rev-vdW-DF2 run on adsorbed CCHCHCHCCHO on Mo(111) finished: nearest surface Mo distance from adsorbate C = 2.12 Å, nearest surface Mo distance from adsorbate H = 2.17 Å, nearest surface Mo distance from adsorbate O = 1.99 Å, max. C-C bond length (adsorbate) = 1.45 Å, C–O bond length in the adsorbate = 1.34 Å
rev-vdW-DF2 run on CNH on Mo/N-terminated β-Mo₂N(001) (remark: the program warned about an electronic state) finished: nearest surface Mo distance from adsorbate C = 2.14 Å, nearest surface Mo distance from adsorbate N = 2.22 Å, C–N bond length in the adsorbate = 1.37 Å, N–H bond length in the adsorbate = 1.02 Å